Task: estimate the r2SCAN+rVV10//rev-vdW-DF2 result for the reaction Co(acac)2(g) + 2/3 Si3H8(g) → CoSi2(s) + 2 CH3CCH(g) + 2 HCHO(g) + 2 CO(g) + 11/3 H2(g) (acac: acetylacetonate) (remark: this method missed its lab check, putting depositions too far uphill).
Answer: electronic reaction energy 7.86 eV, reaction free energy with each gas at 1 bar (200 °C) 1.56 eV, reaction free energy with each gas at 1 bar (300 °C) 0.42 eV and reaction free energy with each gas at 1 bar (400 °C) -0.71 eV

Task: estimate the LAK result for PbHgCa [P6_3/mmc] (r²SCAN geometry).
Answer: ballistic conductance per area (across the (0001) plane) 0.249 ×10¹⁵ S/m², ballistic conductance per area (across the (10-10) plane) 0.336 ×10¹⁵ S/m², ballistic conductance per area (across the (11-20) plane) 0.343 ×10¹⁵ S/m² and ballistic conductance per area (across the (10-11) plane) 0.353 ×10¹⁵ S/m²

Task: estimate the DD-r2SCAN result for an Ir_i center in alpha-aluminium oxide [R-3c] (M_tot = 0 μ_B at q = -1, M_tot = 1 μ_B at q = -2) (remark: the same atoms are lower as another defect; one vibration describes it poorly; such barriers missed their lab check, and real ones can be far lower).
Answer: classical capture barrier from the configuration-coordinate curves (electron capture at charge -1) 0.16 eV

Task: estimate the ωB97X-D3(BJ) result for gaseous SOF4⁻ (doublet, anion of: thionyl tetrafluoride).
Answer: S-O distance 1.431 Å, S-F distance (center to ligand) 1.723 Å, smallest F-S-F angle 88 degrees, largest F-S-F angle 159 degrees and F-S-O angle 100 degrees

Task: estimate the ωB97M-V/C-PCM//B3LYP-D4 result for the aqueous cleavage of the Si-N bond of Si(NH2)3-NHSi(NH2)3 (a cluster model of silicon nitride) by water (3 further explicit waters, in pure water, associative path) (remark: this method missed its lab check; ωB97M-V's Si-N barriers are far below those from measured etch rates).
Answer: Gibbs energy barrier at 25 °C (largest rise from the reactants or any minimum reached first) 76.1 kJ/mol and log10 of the Eyring rate per bond in s⁻¹ (25 °C, in pure water) -0.5

Task: estimate the RPBE on rescaled r2SCAN geometries result for the H_i–P_Cu defect pair in copper (Cu) [Fm-3m] (108-site cell, d_pair = 4.01 Å, 1 host neighbor in common, CN(H–Cu) = 6) (remark: not checked against measurements).
Answer: binding energy (positive if they attract) -0.007 eV

Q: What does PBEsol on HSE06 geometries give for an Au_Si center in diamond cubic silicon [Fd-3m] (charge 0, spin 1/2, about C1 symmetry, nucleus: Si with 3 Si at 2.30 to 2.39 Å and 1 Au at 2.41 Å, 3.82 Å from the atom with the most spin) (remark: not the lowest state that a search found; the ground state is unsure)?
A: The net spin on the atom (in its Voronoi cell) is 0.009 electrons.

Task: estimate the DFT-r2SCAN result for the Σ5 (001) twist grain boundary in rock-salt TiN (remark: not checked against measurements; the cut leaves faces that lie above the crystal's plain ones).
Answer: work of separation 1.40 J/m²

Q: What does DFT-PBEsol give for the band of the antisymmetric Si-N stretch of NH bonded to two Si (one mode per cell) at the reacting site after the step N-H* + SiMe3Cl → N-SiMe3* + HCl on β-Si3N4(0001) with 6.0 NH2 and 6.0 NH per nm² (1.5 nm² cell) (remark: not checked against measurements; the product may have lower forms; rough, from few k-points)?
A: The infrared intensity (per cell, summed over both in-plane directions) is 140 km/mol.

Task: estimate the DFT-r2SCAN result for an O atom (bonded to 3 In and 1 Ga; to 2 In and 1 Ga without the defect; 3.27 Å from the defect) at interstitial H (charge -1; as H on metal; nearest metals Ga at 1.5 Å, Zn at 2.7 Å, Ga at 2.8 Å, Ga at 3.0 Å and In at 3.0 Å) in InGaZnO4 in a low-density amorphous state at 5.24 g/cm³ (remark: such values missed their lab check; a learned potential made the glass; usually not the lowest form at this charge).
Answer: quadrupole coupling C_Q of ¹⁷O 1.94 MHz and field-gradient asymmetry η 0.74

Q: What does r2SCAN+rVV10 give for single Sb atom on freestanding h-BN monolayer with a 21.8° tilt grain boundary of pentagon-heptagon (5-7) pairs containing N-N bonds (remark: not checked against measurements)?
A: The barrier to pass through the sheet from where it lands (from above) is 4.11 eV and the barrier to pass through the sheet from where it lands (from below) is 4.11 eV.

Q: What does DFT-PBEsol give for perovskite-phase SrTiO3 with Zr occupying 1 of the Ti sites in 4 formula units ((001) film biaxially strained by -2%, space group P4, axes apc ≤ bpc, single-domain state at 0 K, mechanically clamped) (remark: the same calculation in r2SCAN+rVV10 missed its lab check; for one orientation of the dopants; the cell is polar, so this may be a frozen ferroelectric's response; omits the quantum motion that keeps real SrTiO3 non-polar)?
A: The permittivity between fields of ±1 MV/cm (normal to the film) is 42.4, the polarization induced by 1 MV/cm (normal to the film, in the stiffer sense) is 3.55 μC/cm² and the energy density stored at 1 MV/cm (normal to the film, in the stiffer sense) is 1.75 J/cm³.

Task: estimate the RPBE//rev-vdW-DF2 result for the reaction of adsorbed Zn(C2H5)2 with adsorbed MoF5 to form adsorbed Zn(C2H5)2F and MoF4 on Mo(110) (remark: this method puts whole depositions too far uphill; a bond is so stretched that an adsorbate may be little more than its pieces).
Answer: reaction energy (each species adsorbed separately) -0.06 eV

Q: What does r2SCAN on HSE06 geometries give for O on N's site next to a vacancy of N in Si2N2O [Cmc21] (charge -1, spin 1/2, about C1 symmetry)?
A: The net spin on all the N atoms is 0.20 electrons, the net spin on all the O atoms is 0.11 electrons and the net spin on all the Si atoms is 0.69 electrons.

Task: estimate the r2SCAN ΔSCF on r2SCAN+rVV10 geometries result for a surface Al atom (bonded to 9 Al, and to Zn of the adsorbate; 0.1 Å above the adsorbate-free surface's top heavy atom; one of 2 alike) beside intact adsorbed ZnEt2 on adsorbate-free Al (111) facet (coverage 0.91 × 10¹⁴ cm⁻²) (remark: its lab check passed, but had no case like this; at best metastable, as a reacted form is lower).
Answer: core-level Al 2p3/2 binding energy (from the Fermi level, calibrated to one measured line) 72.72 eV, core-level Al 2p3/2 binding-energy shift (relative to the substrate's own line) 0.06 eV, initial-state part of the Al 2p3/2 shift (relative to the substrate's own line) 0.12 eV and final-state (screening) part of the Al 2p3/2 shift (relative to the substrate's own line) -0.06 eV

Task: estimate the LC-ωPBE-D3(BJ)/SMD//B3LYP-D4 result for the aqueous cleavage of the Ti-O bond of Ti(OH)3-OTi(OH)3 (a cluster model of TiO2) by OH⁻ (3 further explicit waters, etchant at 1 mol/L, hydrolysis) (remark: this method missed its lab check; the change with temperature is unreliable; the metal has fewer neighbors than in many solids, so may react far more easily than its film; the metal may hold too few waters; ωB97M-V's barriers on metals are below measured ones; forms with a further bridge, which can be much lower, were left out).
Answer: log10 of the Eyring rate per bond in s⁻¹ (80 °C, 1 mol/L of etchant) 7.1

Q: What does LAK on r2SCAN geometries give for an O atom (bonded to 2 In and 1 Zn; 3.73 Å from the defect) at interstitial H (charge -1; as a hydroxyl; nearest metals In at 2.5 Å, In at 2.6 Å, Zn at 2.6 Å, Zn at 2.7 Å and In at 2.9 Å) in amorphous In-Ga-Zn oxide (In:Ga:Zn = 5:1:6) (remark: such values missed their lab check; a learned potential made the glass; it may ionize in a larger cell; metals trap two of the electrons, and in HSE06 such forms are almost never as stable as charge +1; includes a lasting rearrangement of the glass)?
A: The quadrupole coupling C_Q of ¹⁷O is 3.03 MHz.

Q: What does DFT-r2SCAN give for ordered In-for-Ga substitution (1 per 4 Ga sites) in gallium(III) nitride (GaN) [P6_3mc] (wurtzite, charge-neutral Ga3InN4 supercell, space group P3m1, In occupying entire (0001) planes, uniaxial tension along [0001], other stress components relaxed)?
A: The distance between the In-N neighbours that the load stretches most (at 12.5% tensile strain) is 2.473 Å, the distance between the In-N neighbours that the load stretches most (at 14% tensile strain) is 2.564 Å, the distance between the In-N neighbours that the load stretches most (at 14.6% tensile strain) is 2.599 Å, the distance between the In-N neighbours that the load stretches most (at 15% tensile strain) is 2.641 Å, the distance between the In-N neighbours that the load stretches most (at 15.6% tensile strain) is 2.673 Å and the distance between the In-N neighbours that the load stretches most (at 16.2% tensile strain) is 2.721 Å.

Q: What does optB88-vdW//rev-vdW-DF2 give for the reaction Ta(HN(CH3)2)(N(CH3)2)2(NH2)* → Ta(N(CH3)2)2(NH2)* + HN(CH3)2* on N-terminated ε-TaN(10-11) (remark: the same calculation in rev-vdW-DF2 missed its lab check)?
A: The activation barrier from the adsorbed reactant is 0.45 eV.

Task: estimate the transition-state theory on ωB97M-V//r2SCAN+rVV10 result for the reaction Zr(NMe2)4 → Zr(NMe2)3* + NMe2* (Zr(NMe2)4 = tetrakis(dimethylamido)zirconium) at a full inhibitor layer of (dimethylamino)trimethylsilane (bound by SiMe3(NMe2) + H* → SiC3H9* + C2H7N; 3.0 per nm²), less one molecule per cell, on hydroxylated m-ZrO2(-111) with 4.5 bridging OH/nm² (10 Pa gas pressure, 1.33 nm² cell) (remark: not checked against measurements; from a constrained structure, not a true saddle; other bonds change too; with estimated vibrations).
Answer: log10 of the rate constant of the reaction from the adsorbed state in s⁻¹ (250 °C) 0.9

Task: estimate the ωB97X-D3(BJ) result for the gas-phase abstraction Nb((CH3)3CN)(N(CH3)2)3 + H → Nb(CH3C(CH2)(CH3)N)(N(CH3)2)3 + H2.
Answer: activation entropy at 298 K and 1 bar (from separated reactants, doublet path) -81.4 J/(mol K) and zero-point contribution to the activation enthalpy (from separated reactants, doublet path) -6.8 kJ/mol

Task: estimate the RPBE//rev-vdW-DF2 result for the surface reaction AlClI2_ads → AlI2_ads + Cl_ads on RhAl(110), Al/Rh termination (remark: a pose with a barely broken bond is lower; the saddle has no imaginary mode on a rigid slab).
Answer: activation barrier from the adsorbed reactant 0.11 eV

Q: What does TASK give for an O vacancy near the interface of amorphous HfO2 on one-layer MoS2 (a-HfO2 side, 5.2 Å from interface 1, site with 4 Hf nearest neighbors) (remark: one site in one model; one charge is only metastable; the same calculation in HSE06 missed its lab check)?
A: The transition level above valence band of monolayer MoS2 (+1/0) is 2.64 eV.

Task: estimate the rev-vdW-DF2//PBE0-D3(BJ) result for the gas-phase reaction Al(CH3CH(CH2)CH3)2F → AlF + CH3CH(CH3)CH2CH2CH(CH3)CH3 (remark: not checked against measurements).
Answer: reaction enthalpy at 298 K 64.7 kJ/mol

Task: estimate the RPBE on r2SCAN+rVV10 geometries result for one Re atom on free-standing monolayer 1H-MoS2 with a 21.8° tilt boundary of pentagons and heptagons, with S-S bonds (remark: the same calculation in r2SCAN+rVV10 missed its lab check).
Answer: energy relative to an adatom on the pristine sheet (at its deepest site) -5.76 eV

Q: What does rev-vdW-DF2 give for the surface reaction Hf(NH)I_ads → HfNI_ads + H_ads on HfN(100), Hf/N termination (remark: the program warned about an electronic state; the barrier may be too low, as DFT didn't follow the whole path)?
A: The N-H distance in the transition state (breaking bond) is 1.47 Å, the magnitude of the transition state's imaginary frequency (rigid slab) is 1254 cm-1, the net Bader charge on the adsorbate in the transition state is -0.76 e and the zero-point correction to the forward barrier is -0.11 eV.

Q: What does DFT-r2SCAN give for hydrogen interstitial near the interface between monoclinic ZrO2(001) and amorphous SiO2 (0.9 Å from interface 1 in a-SiO2, bonded to 1 O for q = +1 and to 1 Si for q = -1) (remark: one site in one model; includes a wider rearrangement of the stack; its depth differs with its charge; the same calculation in HSE06 missed its lab check)?
A: The transition level above valence band of monoclinic ZrO2 (+1/-1) is 3.49 eV.

Q: What does harmonic transition-state theory on optB88-vdW//rev-vdW-DF2 give for the reaction EtCpH* → (EtCp)* + H* on Al/Ir-terminated IrAl(110) (EtCpH: 1-ethylcyclopentadiene) (remark: the same calculation in rev-vdW-DF2 missed its lab check on barriers)?
A: The log10 of the forward rate constant in s⁻¹ (200 °C) is 3.4, the log10 of the forward rate constant in s⁻¹ (300 °C) is 5.1, the log10 of the forward rate constant in s⁻¹ (400 °C) is 6.3, the log10 of the backward rate constant in s⁻¹ (300 °C, per site at unit coverages) is 2.4 and the log10 of the reaction probability per collision from the gas (300 °C) is 0.0.

Task: estimate the PBE0-D3(BJ)/SMD//B3LYP-D4 with no outer waters result for the aqueous conversion of [CuI(H2O)3] (distorted tetrahedral, singlet) to [CuI(H2O)2] (trigonal planar, singlet) (mass-balanced with liquid-phase water) (remark: not checked against measurements).
Answer: standard Gibbs energy change at 25 °C -8.8 kJ/mol

Q: What does r2SCAN+rVV10 with HSE06 band edges give for a Si_Te center in tellurantimony (antimony tritelluride) (site 3a, first shell 6 × Sb at 3.17 Å on average, in the dopant's best-case growth limit, with Si at -0.02 eV and Te at -0.22 eV versus their elemental reference phases) (remark: an unsure finite-size correction; not checked against measurements)?
A: The formation energy with Fermi level at valence band top (charge -2) is 1.55 eV and the formation energy with Fermi level in mid gap is 1.12 eV.

Q: What does r2SCAN + a Boltzmann size-effect model give for γ2′-CdAu ((101)-oriented single crystal, current direction [010], completely diffuse boundary scattering at the surfaces) (remark: not checked against measurements; its bulk resistivity comes from a calculation that missed its lab check)?
A: The thin-film resistivity at 295 K (5 nm thick) is 18.7 μΩ cm, the thin-film resistivity at 295 K (10 nm thick) is 13.5 μΩ cm and the thin-film resistivity at 295 K (20 nm thick) is 10.7 μΩ cm.

Q: What does DD-PBE0 on HSE06 geometries give for a Cu_i center in α-quartz silicon dioxide (charge +2, spin 1/2, about C1 symmetry, nucleus: Si with 4 O at 1.57 to 1.69 Å, 2.76 Å from the atom with the most spin, the lower in isotropic coupling's size of 2 such) (remark: the isotropic part lacks core polarization)?
A: The isotropic ²⁹Si hyperfine coupling a is 2.79 MHz and the axial ²⁹Si hyperfine coupling b (A∥ = a + 2b) is -0.57 MHz.